Computed values

formula; space group; case; method; remark; result; experiment
orthorhombic Al3 Hf1 Ni1 Rh2 Zr2; Amm2; -; HSE06; -; density of states within about 0.2 eV of the Fermi level 0.383 states/eV per atom; -
tetragonal VB (vanadium monoboride); I4₁/amd; -; GAM; -; density of states within about 0.4 eV of the Fermi level 0.357 states/eV per atom; -
NbPt2; Immm; -; PBEsol; -; density of states within about 0.4 eV of the Fermi level 0.547 states/eV per atom; -
CdO; Pm-3n; (111) surface, 7.2 Å film; r²SCAN+rVV10; doubtful: it includes the strain energy of another functional's geometry; surface energy 0.75 J/m²; CdO (Fm-3m): mean surface energy 0.5 J/m² (rough surface enthalpy from heat of dissolution of powder, heat of solution calorimetry)
hexagonal C1 Ga1 Hf2; P6₃/mmc; In dopant on a Ga site (InGa), 1 of 8 replaced; optB88-vdW; -; density of states within about 0.4 eV of the Fermi level 0.312 states/eV per atom; -
cubic Cl6 Rb2 Se1; Fm-3m; W dopant on a Se site (WSe), 1 of 4 replaced; r2SCAN; -; "net spin moment of the cell 2 μB; largest spin moment on one atom 1.385 μB"; -
monoclinic Se3 Te1 Zr2; Cm; two-dimensional structure, 2L; HSE06+D3; -; electron affinity 5.00 eV; -
monoclinic Pb₃O₄ (trilead tetraoxide); P2₁/c; -; r²SCAN+rVV10; -; "density 8.873 g/cm³; mean distance to the nearest neighbour 2.184 Å; lattice constant a 8.394 Å; lattice constant b 5.187 Å; lattice constant c 5.937 Å; β of the conventional cell 96.92 °"; Pb3O4 (minium, tetragonal, P42/mbc): density 8.9 g/cm³
triclinic Cd4 Mg2 Se5 Te1; P1; -; HSE06; -; theoretical band gap 2.01 eV; -
HfNi2Si3; C2/m; neutral C interstitial, 48-atom cell, from the pure elements; HSE06; doubtful: it includes the strain energy of another functional's geometry; formation energy 2.23 eV; -
monoclinic Nb1 Pt2 S2 Se1 Te3; Cm; -; vdW-DF2; doubtful: it includes the strain energy of another functional's geometry; energy of mixing from NbPt2Se3Te3 and NbPt2S3Te3 in the Cm structure -12.70 meV/atom; -
trigonal Al3 Cu8 Ru1; P3m1; neutral vacant Cu site (VCu) (site 6 of 8), 36-atom host supercell; HSE06; -; density of states within about 0.4 eV of the Fermi level 0.296 states/eV per atom; -
(110) cubic In2 Ir1 Rh1 surface; Fm-3m; 4.5 Å thick film; HSE06; -; work function 4.58 eV; -
tetragonal C4 Nb1 Ta2 Ti1; P4mm; Mo dopant on a Ta site (MoTa) (site 1 of 2), 1 of 8 replaced; optPBE-vdW; -; density of states within about 0.4 eV of the Fermi level 0.339 states/eV per atom; -
(100) tetragonal Ag2 Rh1 Zr1 surface; I4/mmm; 3.8 Å thick film; r2SCAN; -; surface energy 1.64 J/m²; -
VCrMnGe; F-43m; neutral V-on-Mn antisite, 32-atom cell, from the pure elements; PET-OMat-S (machine-learned potential); -; formation energy 0.42 eV; -